{"compound": "yttrium-doped monoclinic HfO₂, S.G. P21/c, 6.25% cation-site doping, O-site vacancies 1.56% compensating and 1.56% uncompensated", "system": "stress-free, one quasi-random Hf30Y2O62 cell", "method": "DFT (PBEsol)", "remark": "not checked against measurements", "energy referenced to the polar Pca21 structure [meV per formula unit]": -44.7}
{"compound": "reaction Cu(hfac)2* + H* → Cu(hfac)* + Hhfac* on Al-terminated θ-CuAl2(001)", "system": "Hhfac: hexafluoroacetylacetone (enol), hfac: hexafluoroacetylacetonate", "method": "optB88-vdW//rev-vdW-DF2", "remark": "this method puts whole depositions too far uphill", "reaction energy for separately adsorbed reactants and products [eV]": -0.54}
{"compound": "bare Mo(110) substrate", "system": "ordered monolayer of the phosphonic acid C10H6F17O3P (R-PO(OH)2 → RPO3* + H2, R = 1H,1H,2H,2H-perfluorodecyl), 2.38 molecules per nm², 1 per cell", "method": "rev-vdW-DF2", "remark": "not checked against measurements", "reaction energy per molecule relative to the uncoated surface and gas-phase molecules (negative = favorable) [eV]": -3.85, "area-normalised energy of reaction between the uncoated substrate and the vapour (negative when exothermic) [eV/nm²]": -9.2, "substrate work function before coating [eV]": 4.84}
{"compound": "amorphous multicomponent oxide with In, Ga and Zn cations in a mole ratio of 3:1:1", "system": "Ga atom (bonded to 5 O at 1.85 to 2.06 Å), defect-free, quenched sample 3", "method": "DFT (r2SCAN)", "remark": "such values missed their lab check; a learned potential made the glass", "⁷¹Ga C_Q [MHz]": 16.3, "ηQ": 0.86}
{"compound": "BaPdGe₃", "space_group": "I4mm, tetragonal", "system": "r2SCAN structure", "method": "r2SCAN + SOC + Boltzmann transport with a constant mean free path", "remark": "the same calculation in r2SCAN missed its lab check; the mean Hall coefficient's sign depends on the scattering that is assumed", "weak-field ordinary Hall coefficient at 295 K with the magnetic field along the a axis [×10⁻¹⁰ m³/C]": -1.37, "initial slope dρ_H/dB of the ordinary Hall resistivity at 295 K for B ∥ c (negative if electron-like) [×10⁻¹⁰ m³/C]": 1.32, "ordinary Hall effect (OHE) coefficient averaged over orientations at 295 K (weak field, negative for electrons) [×10⁻¹⁰ m³/C]": -0.471}
{"compound": "clean ruthenium (0001) surface", "system": "reaction MoO2Cl2 → MoO2Cl* + Cl* at a full inhibitor layer of butylphosphonic acid (bound by BuPO3H2 → PC4H10O3* + ½ H2; 5.7 per nm²), 1.57 nm² cell, gas at 10 Pa", "method": "transition-state theory on optB88-vdW//r2SCAN+rVV10", "remark": "not checked against measurements; an inhibitor lifts off the surface, over an unknown barrier; includes a rearrangement of the surface; the adsorbed precursor is ionized, so this holds only at about one per cell; the inhibitors move aside, over an unknown barrier; the product can fall back, so it assumes a further step that takes 1 s; the reference layer relaxed to a lower form; the top may be a constrained point on the way into the layer; with estimated vibrations", "log10 of the net turnover frequency in s⁻¹ at 250 °C, neglecting competing reactions": -10.7, "log10 of the net turnover frequency in s⁻¹ at 400 °C, neglecting competing reactions": -11.3, "log10 of the net turnover frequency in s⁻¹ at 550 °C, neglecting competing reactions": -11.7}
{"compound": "Ta", "space_group": "Im-3m, cubic", "system": "in shear on (112) along [11-1], other stresses relaxed", "method": "DFT (r2SCAN)", "remark": "not checked against measurements; the functionals may not fail in the same way", "engineering shear strain γm corresponding to the stress maximum [%]": 9.6}
{"compound": "gaseous HCNH", "system": "name: iminomethyl radical", "method": "PBE0-D3(BJ)//ωB97X-D3(BJ)", "AIE [eV]": 7.25}
{"compound": "PtAl₂", "space_group": "Fm-3m, cubic", "system": "substitutional chlorine impurity at the aluminum site", "method": "DFT (r2SCAN)", "defect relaxation volume (192-site supercell) [Å³]": 6.9, "nearest defect atom–Pt distance [Å]": 2.68, "net atomic charge of the Cl defect atom from Bader analysis [e]": -0.54}
{"compound": "reaction Ni(CH2CHCH2)(Cp)* + O* → Ni(cyclo[CCHCHCHCH])(CH2CHCH2)* + OH* on Ni(111)", "method": "harmonic transition-state theory on RPBE//rev-vdW-DF2", "remark": "a lower minimum lies just before the saddle", "log10 of the site-normalized forward rate constant in s⁻¹ at unit coverages, 200 °C": 3.7, "log10 of the site-normalized forward rate constant in s⁻¹ at unit coverages, 300 °C": 5.3, "log10 of the site-normalized forward rate constant in s⁻¹ at unit coverages, 400 °C": 6.5}
{"compound": "monoclinic (P21/c) ZrO2", "system": "clamped to the polar phase's (111) plane at 0% biaxial strain, in its own lowest orientation", "method": "r2SCAN+rVV10", "remark": "not checked against measurements; the monoclinic phase is strongly distorted", "one third of the trace of the static dielectric tensor at fixed strain": 26.5, "out-of-plane static dielectric constant at constant strain, long axis about 55° and twofold axis about 55° off the film normal, the normal lying in its acute angle": 22.9, "mean electronic dielectric constant": 4.87, "smallest principal component of the clamped static dielectric tensor": 17.0, "intermediate principal static dielectric constant at constant strain": 24.8, "largest eigenvalue of the static dielectric tensor at fixed strain": 37.6}
{"compound": "2H-WSe₂", "space_group": "P6₃/mmc, hexagonal", "system": "hydrogen in an interstitial position, 2H polytype, at the measured lattice, charge +1", "method": "DFT (r2SCAN)", "remark": "such values missed their lab check, which had only other elements", "initial-state W 4f core-level shift (CLS) in binding energy vs. pristine bulk, mean over 3 atoms 1.9 Å from the defect centre [eV]": 0.70, "initial-state Se 3d core-level shift (CLS) in binding energy vs. pristine bulk, mean over 6 atoms 2.6 Å from the defect centre [eV]": 0.50, "initial-state W 4f core-level shift (CLS) in binding energy vs. pristine bulk, mean over 3 atoms 3.8 Å from the defect centre [eV]": 0.40, "initial-state Se 3d core-level shift (CLS) in binding energy vs. pristine bulk, mean over 3 atoms 4.1 Å from the defect centre [eV]": 0.42}
{"compound": "amorphous Ga-Zn oxide (Ga:Zn = 1:5)", "system": "O atom (neighbours Ga at 1.90 Å (which has 3 O), Zn at 2.00 Å (4 O), Zn at 2.00 Å (4 O), Zn at 2.03 Å (4 O); 2.86 Å from the defect) at an O vacancy holding one H (charge -1; as H on metal; the missing O was bonded to 1 Ga and 2 Zn; nearest metals Zn at 1.8 Å, Zn at 2.1 Å, Zn at 2.7 Å, Zn at 2.7 Å and Ga at 2.9 Å)", "method": "HSE06 on r2SCAN geometries", "remark": "such values missed their lab check; a learned potential made the glass; metals trap two of the electrons, and in HSE06 such forms are almost never as stable as charge +1", "¹⁷O C_Q [MHz]": -2.89, "ηQ": 0.53}
{"compound": "a-InZnO (In:Zn = 1:3)", "system": "O atom (bonded to 1 In and 3 Zn; 3.61 Å from the defect) at interstitial H (charge -1; as a hydroxyl; nearest metals Zn at 2.6 Å, In at 2.7 Å, In at 2.8 Å, Zn at 2.9 Å and Zn at 2.9 Å)", "method": "HSE06 on r2SCAN geometries", "remark": "such values missed their lab check; a learned potential made the glass; it may ionize in a larger cell; metals trap two of the electrons, and in HSE06 such forms are almost never as stable as charge +1", "¹⁷O C_Q [MHz]": -2.57}
{"compound": "D024 TiPd3", "space_group": "P63/mmc", "system": "r2SCAN structure", "method": "r2SCAN + SOC + Boltzmann transport with a constant mean free path", "remark": "not checked against measurements", "transverse orbital magnetoresistance ratio averaged over three axes for field times mean free path of 100 T nm [%]": 0.75, "transverse orbital magnetoresistance ratio averaged over three axes for field times mean free path of 1000 T nm [%]": 37, "orbital Δρ/ρ (B ∥ I, three-axis average, Bℓ = 100 T nm) [%]": 0.16, "orbital Δρ/ρ (B ∥ I, three-axis average, Bℓ = 1000 T nm) [%]": 5.7}
{"compound": "ZrO₂:Si (antipolar Pbca, 6.25% of cation sites, adjacent cation planes ⊥ polar-phase b filled sequentially)", "system": "stress-free, Zr30Si2O64 cell", "method": "r2SCAN+rVV10", "remark": "not checked against measurements", "smallest pseudocubic lattice constant [Å]": 5.019, "intermediate pseudocubic lattice parameter [Å]": 5.077, "max(apc, bpc, cpc) [Å]": 5.221}